With bond-order (force field), we obtain for orthorhombic Cd₂ZnTe₃ [Cmc2₁] ((010) plane strained biaxially by -1%) a volume per atom of 31.3 Å³/atom.

Calculations on tetragonal MgZnO₂ [P4̄m2] (ε_biax = +1% in the (001) plane, all other strains zero) with PET-MAD-S 1.6 (machine-learned potential) yield a strain energy of 2.034 meV/atom and a ⟨σ_∥⟩ (tension positive) of 2.725 GPa.